We ran r2SCAN+rVV10 on tungsten hexaazide (W(N3)6) [P-3] and found that its atomic volume is 14.2 Å³ per atom.
When MgBe2(PO4)2 [P-3c1] is calculated with DFT-r2SCAN, the atomic volume is 10.1 Å³ per atom.
We ran DFT-HSE06 on ordered CaHf0.5Zr0.5O3 [P2_1/c] and found that its atomic volume is 12.8 Å³ per atom.
We ran DFT-r2SCAN on WPd2 [I4/mmm] and found that its atomic volume is 15.1 Å³ per atom.
When NiScO3 [P21/c] is calculated with DFT-r2SCAN, the atomic volume is 9.5 Å³ per atom.
When Y8Rh3Pd21 [P4mm] is calculated with DFT-r2SCAN, the atomic volume is 17.0 Å³ per atom.
When SrSc34O6N29 [I4/m] is calculated with DFT-r2SCAN, the atomic volume is 11.4 Å³ per atom.
When Ti2Ta9S2 [I4/mmm] is calculated with DFT-r2SCAN, the atomic volume is 17.7 Å³ per atom.